DFT results

Crystal & Case & Method & Remark & Result \\
\hline
hydrogenated amorphous silicon (a-Si:H) containing 10% hydrogen (H$_{12}$Si$_{108}$ supercell) & reaction Si-H + H2O → Si-OH + H2 of one molecule with one Si-H bond, at one 1.5 Å bond picked for a low transition state, with the attacked Si bonded to H at 1.50, Si at 2.30, Si at 2.32 and Si at 2.32 Å, and the leaving H to 1 Si & r2SCAN+rVV10 & this method missed its lab check on reaction energies; a learned potential made the glass; some cells of the glass have a lower form & reaction energy (from the free gas and the empty glass, with the by-product removed to the gas, negative if favourable) -0.78 eV \\
Cu$_2$O(100) surface bearing 5.6 bridging OH groups per nm², representing the native oxide of copper & reaction H2 → H* + H*, supercell area 1.43 nm², p$_{gas}$ = 10 Pa & transition-state theory on rev-vdW-DF2//r2SCAN+rVV10 & r2SCAN+rVV10 missed its lab check on barriers; a higher saddle may lie on the way; a lower path may exist; with estimated vibrations & log10 of the rate constant of the reaction from the adsorbed state in s⁻¹ (250 °C) -3.4 \\